First-principles data

Calculations on the reaction O-H* + Hf(NMe2)4 → O-Hf(NMe2)3* + HNMe2 (Hf(NMe2)4 = tetrakis(dimethylamido)hafnium) at a full inhibitor layer of butanoic acid (bound by nPrCOOH + OH* → C4H7O2* + H2O; 5.0 per nm²), less one molecule per cell, on a-HfO$_2$ with an OH site density of 6.7 sites/nm² (1.19 nm² slab cell, gas phase at 10 Pa) with transition-state theory on ωB97M-V//r2SCAN+rVV10 (remark: not checked against measurements; a surface atom is drawn up, over an unknown barrier; an unconfirmed saddle; one patch of a glass that a learned potential made; the top may be a constrained point on the way into the layer; with estimated vibrations) yield a log10(net TOF / s⁻¹) at 150 °C, without competing reactions of -9.5, a log10(net TOF / s⁻¹) at 250 °C, without competing reactions of -8.9 and a log10(net TOF / s⁻¹) at 350 °C, without competing reactions of -8.4.